Calculated properties

Ti2AlInN (space group P2/c), 2 + 2 superlattice
functional: r2SCAN meta-GGA
mean density of states in a window of roughly ±0.4 eV centred on E_F: 0.481 states/eV per atom

Co₂PtNi₃ (space group P3m1)
functional: OFR2
mean density of states in a window of roughly ±0.4 eV centred on E_F: 1.181 states/eV per atom
electron spin polarization in an energy window around E_F: -68.61 %
largest local magnetic moment (spin contribution): 1.826 μB

Fe₆Sc₂N (space group P4/mmm)
functional: DFT (PBEsol)
mean density of states in a window of roughly ±0.4 eV centred on E_F: 0.839 states/eV per atom
electron spin polarization in an energy window around E_F: -32.47 %
largest local magnetic moment (spin contribution): 2.004 μB

Nb5RuSiGe (space group Pmm2), 1 + 1 superlattice
functional: N12-SX
mean density of states in a window of roughly ±0.4 eV centred on E_F: 0.306 states/eV per atom

Ti2CrWMn2 (space group P4mm), 1 + 1 superlattice
functional: DFT-LDA
mean density of states in a window of roughly ±0.4 eV centred on E_F: 0.632 states/eV per atom

Ir₂Rh₄Al₃Ga₃ (space group Pmmm), superlattice with 2/2 periodicity
functional: DFT (PBEsol)
mean density of states in a window of roughly ±0.4 eV centred on E_F: 0.375 states/eV per atom

Ag₂In (space group Cmcm)
functional: WC
mean density of states in a window of roughly ±0.4 eV centred on E_F: 0.278 states/eV per atom

MgHfNbC (space group P2/c), superlattice with 2/2 periodicity
functional: HSE06 hybrid DFT
mean density of states in a window of roughly ±0.4 eV centred on E_F: 0.421 states/eV per atom

Ni₂Sn₃ (space group P3̄m1)
functional: WC
mean density of states in a window of roughly ±0.4 eV centred on E_F: 0.553 states/eV per atom

HfTiCl6 (space group P-31m)
functional: DFT-LDA
mean density of states in a window of roughly ±0.4 eV centred on E_F: 0.524 states/eV per atom

inverse perovskite Sc₃InC
functional: r2SCAN meta-GGA
mean density of states in a window of roughly ±0.4 eV centred on E_F: 0.208 states/eV per atom

rock-salt TaC (space group Fm-3m)
functional: DFT (PBEsol)
mean density of states in a window of roughly ±0.4 eV centred on E_F: 0.311 states/eV per atom
Hill shear modulus: 232.1 GPa
Young's modulus (Voigt–Reuss–Hill average): 569.0 GPa
C11: 778.1 GPa
C12: 130.1 GPa
C44: 185.1 GPa
lab value: shear modulus 220 GPa (B1, 300 K), Young's modulus 560 GPa, C11 550 GPa (B1, single crystal, neutron data), C12 150 GPa (B1, single crystal, neutron data), C44 153 GPa (B1, single crystal, ultrasonics)